First-principles data

Compound, Case, Functional, Remark, Quadrupole coupling eQVzz/h of ⁹¹Zr [MHz]
monoclinic zirconium(IV) oxide, "Si-Ge pair (Si_Zr–Ge_Zr), charge +1, spin 1/2, about C1 symmetry, nucleus: Zr with 7 O at 2.04 to 2.27 Å, 2.25 Å from the atom with the most spin", DD-PBE0 on HSE06 geometries, "the sign means little, as η is near 1", 19.7